First-principles data

At the DFT-PBEsol level, a two-dimensional crystal of Cr3CoS4Br4 (remark: doubtful: it includes the strain energy of another functional's geometry) shows a mixing enthalpy ΔH_mix with respect to CrSBr and CoSBr in the same 2D structure of 28.55 meV per atom.
At the PET-OMat-S (machine-learned potential) level, a two-dimensional crystal of CrCoS2Br2 shows a mixing enthalpy ΔH_mix with respect to CrSBr and CoSBr in the same 2D structure of 32.84 meV per atom.